Q: What does r²SCAN+rVV10 give for LuYAsTe [R3m]?
A: The shear modulus is 50 GPa and the Young's modulus is 123 GPa.

Task: estimate the r²SCAN+U result for Ag2TiO3 [P63/mcm].
Answer: theoretical least direct gap 1.35 eV and theoretical band gap with spin-orbit coupling 1.30 eV